fluorinated monoclinic HfO2(-111), with 18.3 F per nm², surface Hf atom (bonded to 7 O and F; 5.5 Å below the adsorbate-free surface's top heavy atom) beside intact adsorbed HfI4, coverage 0.76 per nm² by PBEsol ΔSCF on r2SCAN+rVV10 geometries (remark: its lab check passed, but had no case like this; the surface is metastable, as it has a lower form; its calibration, in a metal, may not carry over; at best metastable, as a reacted form is lower; a bond of the surface opens; less sure for a transition metal in a compound) => Hf 4f7/2 core-level binding energy (CLBE, from the surface's pre-adsorption vacuum level, aligned to one measured peak) 23.22 eV
low-cristobalite SiO2 (101) facet carrying trimethylsilyloxy groups at 2.4/nm² and OH at 2.4/nm², Hf atom (in a molecule with no bond to the surface; bonded to 4 N) of intact adsorbed Hf(NEt2)4, coverage 0.61 per nm² by PBEsol ΔSCF on r2SCAN+rVV10 geometries (remark: its lab check passed, but had no case like this; one of several forms of this termination; its calibration, in a metal, may not carry over; less sure for a transition metal in a compound) => Hf 4f7/2 core-level binding energy (CLBE, from the surface's pre-adsorption vacuum level, aligned to one measured peak) 19.15 eV
β-Si3N4(0001) termination carrying 6.0 NH2 + 6.0 NH per nm², Hf atom (in a molecule with no bond to the surface; bonded to 4 N) of intact adsorbed Hf(NMe2)4, coverage 0.67 per nm² by HSE06 ΔSCF on r2SCAN+rVV10 geometries (remark: its lab check passed, but had no case like this; its calibration, in a metal, may not carry over; less sure for a transition metal in a compound) => Hf 4f7/2 core-level binding energy (CLBE, from the surface's pre-adsorption vacuum level, aligned to one measured peak) 19.60 eV
Al2O3 (amorphous, 7.2 surface OH per nm²), Hf atom (bonded to 4 O, and to 3 O of the surface) of intact adsorbed Hf(OiPr)4, coverage 0.45 per nm² by r2SCAN ΔSCF on r2SCAN+rVV10 geometries (remark: its lab check passed, but had no case like this; one small patch, and a learned potential made the glass; the surface is metastable, as it has a lower form; its calibration, in a metal, may not carry over; less sure for a transition metal in a compound) => Hf 4f7/2 core-level binding energy (CLBE, from the surface's pre-adsorption vacuum level, aligned to one measured peak) 21.25 eV
hydroxylated monoclinic ZrO2(-111), with 4.5 bridging OH per nm², Hf atom (in C6H16HfN2; bonded to 2 N, and to 4 O of the surface) of the adsorbed product of the step O-H* + O-Hf(NEtMe)3* → (O)2Hf(NEtMe)2* + HNEtMe (earlier: Hf(NEtMe)4 binds at O-H and loses NEtMe as HNEtMe), coverage 0.75 per nm² by r2SCAN ΔSCF on r2SCAN+rVV10 geometries (remark: its lab check passed, but had no case like this; its calibration, in a metal, may not carry over; the product may have lower forms; less sure for a transition metal in a compound) => Hf 4f7/2 core-level binding energy (CLBE, from the surface's pre-adsorption vacuum level, aligned to one measured peak) 19.92 eV
TiN(111) covered by 2/3 ML O + 1/3 ML OH, both on the N sites that continue the bulk lattice, Hf atom (in C11H24HfN3, which has no bond to the surface; bonded to 3 N and 5 C) of reacted HfCp(NMe2)3 (turned into C11H24HfN3 (with H from the slab, with no bond to the surface)), coverage 0.62 per nm² by RPBE ΔSCF on r2SCAN+rVV10 geometries (remark: its lab check passed, but had no case like this; an idealized termination; its calibration, in a metal, may not carry over; other products may be lower; a charge-transfer final state, so the main line may lie higher; less sure for a transition metal in a compound) => binding energy of the Hf 4f7/2 photoemission line (zero at the Fermi level, calibrated using one measured line) 16.47 eV
clean bixbyite In2O3(111) surface, Hf atom (bonded to 4 N, and to O of the surface) of intact adsorbed Hf(NMe2)4, coverage 0.56 per nm² by HSE06 ΔSCF on r2SCAN+rVV10 geometries (remark: its lab check passed, but had no case like this; its calibration, in a metal, may not carry over; less sure for a transition metal in a compound) => Hf 4f7/2 core-level binding energy (CLBE, from the surface's pre-adsorption vacuum level, aligned to one measured peak) 20.93 eV